DFT results

[r²SCAN] L21 SnNiRh2: Fermi-level density of states g(EF) in the presence of SOC = 0.53 per eV per atom
[r²SCAN + SOC] Cd5OS4 (I-4m2) (remark: The undoped crystal's own electrons and holes change the coefficient by 10 μV/K or more up to 10¹⁸ per cm³ at 900 K, and the second set's often at heavier doping and lower temperature too. Those values hang on the gap, and on giving electrons and holes the same relaxation time. r2SCAN usually makes a gap too narrow. HSE06 gives these bands a gap of 1.73 eV): intrinsic carrier conc. (T = 600 K) = 6e+14 per cm³
[r²SCAN + SOC] SnVFe2 (Fm-3m, #225): Fe orbital moment for magnetization along the c axis = 0.050 μB, orbital contribution to the Fe magnetic moment with spins oriented along the a axis = 0.053 μB
[r²SCAN] InPdEr (P-62m, #189): CIE 1976 a* coordinate = -1
[r²SCAN+rVV10 with HSE06 band edges] Sc2Si2O7(010) (C2/m) on a PbS(111) (Fm-3m) substrate (remark: this method missed its lab check): ΔEc (Sc2Si2O7 relative to PbS) = 2.52 eV
[r²SCAN] K2AuHF6 (P-1, #2): Vzz at the Au nucleus = -22.6 ×10²¹ V/m², (Vxx − Vyy)/Vzz at the Au site = 0.18
[r²SCAN + SOC] SnCrKO4 (Pm, #6): orbital magnetic moment of chromium with spins along [104] = -0.026 μB
[r²SCAN] Ga6Pt3La2 (P-62m, #189): Vzz at the Pt nucleus = 11.3 ×10²¹ V/m², (Vxx − Vyy)/Vzz at the Pt site = 0.68
[r²SCAN with HSE06 band edges] Ba2GeO4 (P2_1/c, #14), substitutional Sb impurity at the Ge site, growth conditions most conducive to defect formation: formation energy (EF = Eg/2) = 0.80 eV
[r²SCAN+rVV10] PdIrBa4 (C2/c, #15): enthalpy of formation = -0.3 eV/atom
[r²SCAN] ZrNi2Sb (P6_3/mmc, #194), neutral Sb-site vacancy, μ_Sb at the Sb-rich limit: defect formation energy without geometry optimisation = 3.58 eV
[r²SCAN] Ga3Zn3Pd2Ir (P-62m, #189): Vzz at the Ir nucleus = 10.1 ×10²¹ V/m², (Vxx − Vyy)/Vzz at the Ir site = 0.00, magnitude of CQ(Ir) = 198 MHz, highest-frequency Ir NQR line = 99.2 MHz
[r²SCAN] Co7Y2 (R-3m, #166): magnetization M = 1.2 μB/atom [lab value: Co7Y2 (phase not stated): saturation moment per atom = 0.822 μB]
[HSE06 + SOC] In2CuAsS2 (I-4m2, #119), mobile holes (h⁺): Seebeck coefficient α for a doping density of 1e+18/cm³ at room temperature = 544 μV/K, Seebeck coefficient α for a doping density of 1e+19/cm³ at room temperature = 350 μV/K, Seebeck coefficient α for a doping density of 1e+20/cm³ at room temperature = 183 μV/K, Seebeck coefficient α for a doping density of 1e+21/cm³ at room temperature = 73 μV/K
[HSE] perovskite HfSrS3 (Pnma, #62), Hf interstitial (remark: further charges may be stable): E(+4/+3) - E_VBM = 1.87 eV, E_CBM - E(+4/+3) = 0.46 eV, E(+3/+2) - E_VBM = 2.09 eV, E_CBM - E(+3/+2) = 0.24 eV, E(+2/+1) - E_VBM = 2.31 eV, E_CBM - E(+2/+1) = 0.01 eV
[r²SCAN] KCu2S2O10H2 (C2/m, #12): magnetization M = 0.1 μB/atom